| compound | space group | case | method | remark | result |
|---|---|---|---|---|---|
| pristine RuAl (110) facet | - | surface Ru atom (bonded to 6 Al and 4 Ru, and to F of the adsorbate; 0.1 Å above the adsorbate-free surface's top heavy atom; one of 3 alike) beside reacted WF6 (split into F4W (on Al and Ru) and 2 × F (on Al and Ru)), coverage = 1.00/nm2 | r2SCAN ΔSCF on r2SCAN+rVV10 geometries | its lab check passed, but had no case like this; its calibration, in a metal, may not carry over; other products may be lower | ruthenium 3d5/2 electron binding energy below the Fermi level after calibration against a single experimental peak 278.63 eV |
| alpha-quartz SiO2 | P3221 | F on O's site next to F on O's site, charge -1, spin 1/2, about C1 symmetry, nucleus: F with 1 Si at 1.58 Å, part of the defect, 3.09 Å from the atom with the most spin | DD-PBE0 on HSE06 geometries | this charge is never the stable one | Fermi contact hyperfine constant for ¹⁹F -0.57 MHz; anisotropic ¹⁹F hyperfine constant b (A∥ = a + 2b) 0.99 MHz; ∫(ρ↑ − ρ↓) dV over the atom's Voronoi cell 0.000 electrons |
| NiSi2 | Fm-3m | randomly placed Ni atoms on Si sites, 12.1 per 100 lattice sites, or 18% of the Si sites | r2SCAN on PBEsol geometries | - | electronic density of states at the Fermi energy, N(EF) 0.38 states/(eV atom) |
| the first intermediate in the aqueous cleavage of the Si-Ge bond of Si(OSiH3)(GeH3)2-GeH3 (a cluster model of SiGe under its native oxide) by F⁻ | - | 3 further explicit waters, etchant at 1 mol/L, associative path; at this point: adduct | ωB97M-V/SMD//B3LYP-D4 | - | Si-Ge Wiberg bond order (bond to the leaving group) 0.92; intrinsic atomic orbital (IAO) charge on the Si center 0.86 e; intrinsic atomic orbital (IAO) charge of the departing germanium 0.16 e; new-bond Si–F Wiberg index 0.35 |
| the reaction CHCHCHCHC* → CHCCHCHC* + H* on Al-terminated γ-TiAl(110) | - | - | rev-vdW-DF2 | the surface itself rearranges | breaking C-H bond distance at the TS 1.46 angstrom; rigid-slab imaginary frequency at the first-order saddle point, given as a positive number 1043 1/cm; net Bader charge of the adsorbate at the transition state -4.26 e; ZPE correction to Ea,fwd -0.16 eV |
| LaCl3(10-10) facet | - | reaction La* + 3 Cl* + pyridine(g) → La vacancy + LaCl3(py)(g) (py = pyridine) at a top La atom (originally bonded to 8 Cl), 1.96 nm^2 surface supercell | ωB97M-V//r2SCAN+rVV10 | not checked against measurements | overall energy of reaction per atom etched 4.01 eV |
| the gas-phase ion-pair formation e⁻ + Ti(NMe2)2(OH) → Ti(NMe2)(OH)⁺ + NMe2⁻ + e⁻ | - | - | PBE0-D3(BJ)//ωB97X-D3(BJ) | not checked against measurements | thermodynamic threshold (T = 0 K) 9.18 eV |
| CH3CH2CH3 adsorbed on the Al/Co termination of CoAl(110) | - | - | rev-vdW-DF2 | this method missed its lab check | adsorption energy (negative values indicate binding) -0.36 eV; formation energy relative to CH4(g) and H2(g) 0.98 eV |
| initially bare bixbyite Y2O3(111) surface at an adsorbed HCl coverage of 3.1 nm⁻² | - | removal of one surface atom as H2O(g), 1.94 nm^2 surface supercell | RPBE//r2SCAN+rVV10 | not checked against measurements; a rebuilt layer, which a real surface needn't reach; an upper bound | ΔE_rem (minimum over sites found, any ligands supplied by the surface) 1.09 eV |
| 4L MoS2 (AbA/CaC/AbA/BaB) | - | stacking written from the bottom layer up, anion sites capitalized | HSE06-D3(BJ) on r2SCAN+rVV10 geometries | not checked against measurements | potential step (top vacuum minus bottom vacuum) -1.0 mV; out-of-plane 2D polarisation (positive upwards) -0.009 pC/m |
| parkerite-type Pd3Bi2Se2 | - | r2SCAN-relaxed structure, c < b < a | r2SCAN | - | average Fermi velocity 6.47 ×10⁵ m/s |
| AlMe3 adsorbed on amorphous HfO2 with 6.7 F per nm² | - | coverage 0.84 per nm², intact | rev-vdW-DF2//r2SCAN+rVV10 | not checked against measurements; one small patch, and a learned potential made the glass; counts from the monomer, though the vapour can be largely dimers; the surface is metastable, as it has a lower form | E_ads (negative for stable adsorption) -1.38 eV |
| rock salt TaC | Fm-3m, cubic | (111) surface orientation, [10-1] transport direction, no grain boundaries, purely diffuse surface scattering | r2SCAN + a Boltzmann size-effect model | not checked against measurements; its bulk resistivity comes from a calculation that missed its lab check; the phonons aren't converged | electrical resistivity as a 5 nm thin film at 295 K 28.8 μΩ cm; electrical resistivity as a 10 nm thin film at 295 K 24.6 μΩ cm; electrical resistivity as a 20 nm thin film at 295 K 22.7 μΩ cm |
| monoclinic ZrO2 | P2_1/c, monoclinic | H_{i}–H_{i}, charge -1, spin 1/2, about C1 symmetry, nucleus: Zr with 7 O at 2.11 to 2.29 Å and 1 H at 2.40 Å, with the most spin | HSE06 | this charge is never the stable one | ∫(ρ↑ − ρ↓) dV over the atom's Voronoi cell 0.398 electrons; Ns↑ − Ns↓ in the atom's PAW sphere 0.032 electrons; integrated p spin density inside the atomic PAW sphere -0.001 electrons; d-orbital spin population in the atom's PAW sphere 0.297 electrons; atomic f spin population ρf (PAW sphere) 0.001 electrons |
| elementary step cyclo[C(CH2CH2)CHCHCHCH]* + O* -> cyclo[C(CHCH2)CHCHCHCH]* + OH* on the Ru(10-11) surface | - | - | RPBE//rev-vdW-DF2 | not checked against measurements | reaction energy for separately adsorbed reactants and products -0.05 eV |
| H-covered InP(001)-2×2 | - | neutral As atom on P's site, one H on each dimer, 1.39 nm² cell | r2SCAN+rVV10 | - | mean length of the As atom's bonds to the host (in the top atomic layer (a covered site)) 2.59 Å; mean length of the As atom's bonds to the host (in the top atomic layer (a threefold site next to one anion)) 2.56 Å; mean As–host bond distance with As in the 3rd atomic layer 2.67 angstrom; mean length of the As atom's bonds to the host (in the fifth atomic layer) 2.62 Å; mean length of the As atom's bonds to the host (in the seventh atomic layer) 2.62 Å; mean length of the As atom's bonds to the host (in the ninth atomic layer) 2.61 Å |
| oxygen vacancy (V_O) close to the interface between amorphous HfO2 and amorphous InGaZn4O7 | - | 2.0 Å from interface 2 in a-InGaZn4O7, coordinated by 1 Ga, 1 In and 2 Zn | HISS | one site in one model; the defect moves or rebonds away from this site; includes a wider rearrangement of the stack; not converged with the cell's size; a lower structure may be missing; the same calculation in HSE06 missed its lab check | effective Hubbard correlation energy U of the defect at charge +1 -2.12 eV |
| PbS | Fm-3m | coherent twin boundary through the cations on (111) | HSE06 on r2SCAN geometries | not checked against measurements | planar fault energy 205 mJ/m² |
| MoP | P-6m2, hexagonal | WC prototype, [10-10] tensile loading, all other stresses zero | r2SCAN | - | lateral strain ε_lat parallel to [-12-10] at 1% axial extension -0.2 %; lateral strain ε_lat parallel to [-12-10] at 2.5% axial extension -0.6 %; lateral strain ε_lat parallel to [-12-10] at 5% axial extension -1.0 %; lateral strain ε_lat parallel to [-12-10] at 7.5% axial extension -1.5 %; lateral strain ε_lat parallel to [-12-10] at 10% axial extension -1.9 %; lateral strain ε_lat parallel to [-12-10] at 12.5% axial extension -2.3 % |
| gas-phase dissociation BMe2(NSi2H6)⁺ → BMe(NSi2H6)⁺ + CH3 | - | - | ωB97M-V//ωB97X-D3(BJ) | not checked against measurements | energy change on dissociation at 0 K 0.79 eV |
| clean GaN(10-10) surface with an adsorbed Cu_3 cluster | - | unreacted with the surface | PBEsol | the same calculation in r2SCAN+rVV10 missed its lab check | energy of the heaped or upright form less the flat-lying form 0.99 eV |
| ZnS | P6_3mc, hexagonal | (0001) intrinsic stacking fault with ...ABABCBCB... stacking | LDA on r2SCAN geometries | - | potential energy offset for electrons across the fault, cation-face side minus anion-face side -0.004 eV |
| Nb(110) bearing 3.3 terrace Br per nm² | - | etch step *NbBr + *Br → NbBr2(g) (the Nb is an adatom, and takes Br from the terrace), 1.23 nm^2 surface supercell | r2SCAN+rVV10 | not checked against measurements | ΔE‡ 0.01 eV; reverse activation barrier relative to the adsorbed products 0.15 eV |
| polar orthorhombic (Pca21) HfO2 with Ti on 6.25% of the cation sites | - | (111) film at -1% biaxial strain, one quasi-random Hf30Ti2O64 cell, uniform polarization reversal with oxygen crossing the cation planes, through Pbcm | HSE06 on r2SCAN+rVV10 geometries | - | calculated band gap Eg (at the transition state) 4.8 eV |